* bare Cu(111), H2 adsorbed, 0.88 nm² cell: transition-state theory on r2SCAN+rVV10 log10 A (s⁻¹), molecular desorption, 250 °C 11.4, log10 k_des (k_des in s⁻¹) for desorption of the intact molecule at 150 °C 11.9, log10 k_des (k_des in s⁻¹) for desorption of the intact molecule at 250 °C 11.8, log10 k_des (k_des in s⁻¹) for desorption of the intact molecule at 350 °C 11.7, log10 k_des (k_des in s⁻¹) for desorption of the intact molecule at 450 °C 11.7
* W (110), bare, H2 adsorbed on a full inhibitor layer of trimethoxy(propyl)silane (bound by Si(nPr)(OMe)3 → SiC5H13O2* + CH2O* + ½ H2; 2.0 per nm²), in-plane cell area 1.48 nm²: transition-state theory on r2SCAN+rVV10 (remark: this method missed its lab check on layers' densities and losses; the reference surface relaxed to a lower form) log10 A (s⁻¹), molecular desorption, 250 °C 11.6, log10 k_des (k_des in s⁻¹) for desorption of the intact molecule at 150 °C 12.1, log10 k_des (k_des in s⁻¹) for desorption of the intact molecule at 250 °C 12.0, log10 k_des (k_des in s⁻¹) for desorption of the intact molecule at 350 °C 12.0, log10 k_des (k_des in s⁻¹) for desorption of the intact molecule at 450 °C 11.9
* Mo (110), bare, H2 adsorbed on a full inhibitor layer of methanethiol (bound by MeSH → CH3S* + ½ H2; 7.8 per nm²), in-plane cell area 1.54 nm²: transition-state theory on r2SCAN+rVV10 (remark: this method missed its lab check on layers' densities and losses) log10 A (s⁻¹), molecular desorption, 250 °C 11.5, log10 k_des (k_des in s⁻¹) for desorption of the intact molecule at 150 °C 12.1, log10 k_des (k_des in s⁻¹) for desorption of the intact molecule at 250 °C 12.0, log10 k_des (k_des in s⁻¹) for desorption of the intact molecule at 350 °C 11.9, log10 k_des (k_des in s⁻¹) for desorption of the intact molecule at 450 °C 11.8
* bare TiN(100), HfCl4 adsorbed on a full inhibitor layer of bis(dimethylamino)dimethylsilane (bound by SiMe2(NMe2)2 → SiC4H12N* + C2H6N*; 1.1 per nm²), less one molecule per cell,, 1.78 nm² cell: transition-state theory on r2SCAN+rVV10 (remark: not checked against measurements; with estimated vibrations) log10 A (s⁻¹), molecular desorption, 250 °C 18.0